DFT results

alpha-quartz SiO2 (space group P3221), Cu on Si's site, net spin 2 μB at charge -1 and 1 μB at charge -2 by HISS (remark: such values missed their lab check) → vertical emission energy for radiative electron capture at charge state -1 3.06 eV, vertical photoionization energy for electron emission from charge state -2 5.33 eV, photon energy of vertical emission on hole capture at charge -2, if radiative 3.64 eV, vertical hole photoionization energy of the defect in charge state -1 5.91 eV
gas-phase dissociative ionization e⁻ + RuCpH(CO) → RuCpH⁺ + CO + 2 e⁻ by r2SCAN-D4//ωB97X-D3(BJ) (remark: not checked against measurements) → 0 K thermochemical threshold energy 9.54 eV
a-Si₃N₄ surface bearing 4.3 NH₂ groups and 4.3 NH groups per nm², reaction N-H* + Ru(EtCp)(NC4H4) → N-Ru(EtCp)* + pyrrole (Ru(EtCp)(NC4H4) = (ethylcyclopentadienyl)(pyrrolyl)ruthenium), 1.16 nm² cell by rev-vdW-DF2//r2SCAN+rVV10 (remark: r2SCAN+rVV10 missed its lab check on barriers; its edge-sharing tetrahedra may be unusually reactive; one patch of a glass that a learned potential made; the slab has a lower form) → E_a from the adsorbed state 1.17 eV, transition-state energy referenced to the reactants at infinite separation 0.31 eV
elementary step Si(CH₃)₃(OC(CH₃)(CHC(CH₃)(O)))* → Si(CH₃)₃* + acac* over Ir(111), acac: acetylacetonate by r2SCAN+rVV10//rev-vdW-DF2 (remark: the same calculation in rev-vdW-DF2 missed its lab check) → forward activation barrier from the adsorbed reactant 1.39 eV, transition-state energy referenced to the vapor-phase reactant -1.39 eV
indium gallium zinc oxide (space group P2/m, monoclinic), Sb incorporated on the Ga sublattice (SbGa), Ga and Zn ordered in rows, charge +1, spin 1/2, about Cs symmetry, nucleus: Zn with 4 O at 1.95 to 2.03 Å, 3.25 Å from the atom with the most spin, mean of 2 alike by HSE (remark: this charge is never the stable one; the isotropic part lacks core polarization) → zinc-67 hyperfine interaction along the principal axis of weakest coupling 5.65 MHz, intermediate-magnitude principal value of the ⁶⁷Zn hyperfine tensor 5.82 MHz, ⁶⁷Zn A-tensor principal value (largest by magnitude) 6.36 MHz
Al₀.₇₅Sc₀.₂₅N in the NaCl (B1) structure containing 50% gallium on the metal sites, stress-free, one quasi-random Ga24Sc12Al12N48 cell by r2SCAN+rVV10 → cell volume normalized per cation site 19.20 Å3
Mo₃Al (space group Pm3̄n, cubic), random vacancies on the Al sublattice, 12.0 per 100 lattice sites, or 48% of the Al sites by GGA-PBEsol → minimum interatomic distance r_min for Al-Al pairs 4.06 Å, minimum interatomic distance r_min for Al-Mo pairs 2.67 Å, minimum interatomic distance r_min for Mo-Mo pairs 2.34 Å
additional O atom in a-TaC, in one cell, at the most stable site, with nearby atoms Ta 1.98, Ta 2.12, Ta 2.25 Å away by r²SCAN (remark: a most stable site has a host atom moved to another place, and a lower one may have been missed; a learned potential made the glass) → wavenumber of the lowest of three localised oxygen modes in a rigid host 279 cm⁻¹, O local vibrational mode (LVM) frequency (middle of three, fixed host) 338 cm⁻¹, highest of the three local vibrational mode (LVM) frequencies of O in the frozen host 627 cm⁻¹
N_O defect in a-Ga-Zn-O (Ga/Zn = 5/1), at an O site originally bonded to Ga at 1.84 Å, Ga at 1.92 Å, Ga at 1.96 Å by HSE06 (relaxed in HSE06) (remark: a learned potential made the glass; not checked against measurements, and a related check on crystals missed; one site in one model) → O vacancy filling energy relative to ½N₂ (q = 0 empty, q = -1 filled, E_F at the CBM, negative if exothermic) -1.03 eV, O vacancy filling energy relative to ½N₂ (q = +2 empty, q = -1 filled, E_F at the CBM, negative if exothermic) -1.37 eV
o-hafnium(IV) oxide (space group Pca2₁, orthorhombic), Al incorporated on the Hf sublattice (AlHf), charge 0, spin 1/2, about C1 symmetry, nucleus: Hf with 7 O at 2.01 to 2.36 Å, 2.36 Å from the atom with the most spin by HSE (remark: a lower, rearranged state exists; the electron may be partly the host's own; the isotropic part lacks core polarization) → smallest-magnitude principal value of the ¹⁷⁷Hf hyperfine tensor -9.45 MHz, ¹⁷⁷Hf HFC principal value A_ii (second largest in magnitude) -9.69 MHz, ¹⁷⁷Hf HFC principal value A_ii (greatest in magnitude) -9.89 MHz
gas-phase reaction Te(NEtMe)2 + H2O → Te(NEtMe)(OH) + HNEtMe by CCSD(T)//PBE0-D3(BJ) (remark: not checked against measurements) → reaction enthalpy at 298 K 9.9 kJ/mol
aq. reaction producing SiCl(OH)₂(CH₃) + SiH₃(OH) from Si(OH)₂(CH₃)(OSiH₃) + HCl, undissociated molecules at 1 mol/L in pure water, no explicit solvent by ωB97M-V/C-PCM//B3LYP-D4 (remark: checked against only a few measurements) → reaction Gibbs energy Δ_rG at 25 °C 14.5 kJ/mol
aq. reaction producing H₂ + Ge(OH)(SiH₃)₃ from H₂O + GeH(SiH₃)₃, undissociated molecules at 1 mol/L in pure water, no explicit solvent by LC-ωPBE-D3(BJ)/SMD//B3LYP-D4 (remark: checked against only a few measurements) → reaction Gibbs energy Δ_rG at 25 °C 21.8 kJ/mol
Br-covered Al(110) at a coverage of 17.8 Br atoms/nm², starting from the clean surface, 0.90 nm² cell by r2SCAN+rVV10 (remark: a rebuilt layer, which a real surface needn't reach) → broken back-bond count per simulation cell 26
gas-phase DI channel e⁻ + CoCl(CO) → 2e⁻ + Co(CO)⁺ + Cl by CCSD(T)//ωB97X-D3(BJ) (remark: not checked against measurements) → 0 K thermochemical threshold energy 11.59 eV
gas-phase dissociative ionization e⁻ + Zr(SiH3)(OMe)3 → Zr(OMe)3⁺ + SiH3 + 2 e⁻ by PBE0-D3(BJ)//ωB97X-D3(BJ) (remark: not checked against measurements) → 0 K thermochemical threshold energy 8.48 eV